Computed values

According to hybrid DFT (HSE06), a (010) slab of MgTe (with a thickness of about 14 Å) has a calculated band gap of 3.27 eV.
At the hybrid DFT (HSE06) level, a (100)-oriented surface of V7Mo2 in C2/m, #12 (17.9 Å thick) shows a calculated band gap of 0.00 eV.
According to hybrid DFT (HSE06), a (0001)-oriented surface of MgNi3 in P6_3/mmc, #194 (6.2 Å thick) has a calculated band gap of 0.00 eV.
At the GW (G₀W₀@r2SCAN) level, Ba5SrTi4O14 in Amm2 shows a calculated band gap of 3.54 eV.
At the hybrid DFT (HSE06) level, PbBi2Te3Se in Pm shows a calculated band gap of 1.05 eV.
At the DFT-PBEsol level, Pt2CuGa in P4/mmm, #123 shows a calculated band gap of 0.00 eV.
At the hybrid DFT (HSE06) level, a (11-20) slab of BaSrCu2Si2 (t ≈ 8 Å, outermost Ba atoms replaced with Cs) shows a calculated band gap of 0.00 eV.
At the GAM level, Ba2GeO4 in Ama2, #40 shows a calculated band gap of 3.76 eV.
According to DFT (r2SCAN), HfS in I4_1md, #109 has a calculated band gap of 0.15 eV.
At the hybrid DFT (HSE06) level, WGeAs in C2/m, #12 shows a calculated band gap of 0.00 eV.
At the hybrid DFT (HSE06) level, a (100)-oriented surface of RbCrCl3 in C2/c, #15 (12.0 Å thick) (remark: not the ground state) shows a calculated band gap of 3.29 eV.
At the hybrid DFT (HSE06) level, Ti2FePtSb2 in I-42d shows a calculated band gap of 1.63 eV.
According to hybrid DFT (HSE06), a (101)-oriented surface of Ti4IrAu in P4/mmm, #123 (11.6 Å thick) has a calculated band gap of 0.00 eV.
According to PBEsol+DMFT, the (110) surface of Pd8Si2S in C2/m (7.6 Å film) has a calculated band gap of 0.00 eV.
At the DFT (r2SCAN) level, CsRb2Au3Sb2 in R-3m, #166 shows a calculated band gap of 1.36 eV.
According to DFT (r2SCAN), the (11-20) surface of Ge5S2Se2Te in R3m (3.9 Å film) has a calculated band gap of 1.22 eV.
According to DFT-PBEsol, Ti4Nb3WCu4 in I4mm has a calculated band gap of 0.00 eV.
According to DFT (r2SCAN), a (001) slab of BaAuGa2 (~14 Å thick, indexed on the ordered crystal's axes) has a calculated band gap of 0.00 eV.
At the hybrid DFT (HSE06) level, a (10-10)-oriented surface of Mn2Rh3Sb in P-3m1, #164 (15.0 Å thick) shows a calculated band gap of 0.00 eV.
At the DFT-PBEsol level, Ta2TiO6 in P4_2/mnm, #136 shows a calculated band gap of 0.00 eV.
At the hybrid DFT (HSE06) level, a (100) slab of TiSiSb (thickness ≈ 9 Å, indices referred to the ordered cell, Zr substituted for the outermost Ti) shows a calculated band gap of 0.00 eV.
At the hybrid DFT (HSE06) level, the (110) surface of Sc5IrIn4 in P4/mmm (6.7 Å film) shows a calculated band gap of 0.00 eV.
According to DFT (LDA), the (110) surface of RuPdAs in F-43m (8.1 Å film) has a calculated band gap of 0.00 eV.
At the hybrid DFT (HSE06) level, a (010)-oriented surface of LaCrSe3 in Pnma, #62 (3.9 Å thick) shows a calculated band gap of 0.72 eV.
At the hybrid DFT (HSE06) level, a (100) slab of Sc2Se (t ≈ 7 Å, outermost Sc atoms replaced with In) shows a calculated band gap of 0.00 eV.
According to DFT-PBEsol, a (101)-oriented surface of Ag4Cu3 in I4/mmm, #139 (8.4 Å thick) has a calculated band gap of 0.00 eV.
At the hybrid DFT (HSE06) level, a (11-20)-oriented surface of Mg2Cd3Se3Te2 in R3m, #160 (4.4 Å thick) shows a calculated band gap of 3.11 eV.
At the HSE12 level, a (10-10) slab of Ti2NiAl3 (thickness ≈ 9 Å, indices referred to the ordered cell, Si substituted for the outermost Al) shows a calculated band gap of 0.00 eV.
At the HSE03 level, CsK2AsO4 in I-42m, #121 shows a calculated band gap of 4.98 eV.
According to hybrid DFT (HSE06), the (110) surface of Hf2RuZn in P4/mmm (9.1 Å film) has a calculated band gap of 0.00 eV.
At the DFT-PBEsol level, a (100)-oriented surface of Co3NiSiGe in Pmn2_1, #31 (5.5 Å thick) shows a calculated band gap of 0.00 eV.
According to hybrid DFT (HSE06), IrPtPd2Ge4 in Pm has a calculated band gap of 0.00 eV.